* (0 0 1) Bi4 Pt2 Rh1 surface (#12), t_film = 12.1 Å: MS1 (remark: doubtful: it includes the strain energy of another functional's geometry) surface energy 1.10 J/m²